MACE-MPA-0 (machine-learned potential) gives Sc3NO3 (P21/m) a V/N of 12 Å^3/atom.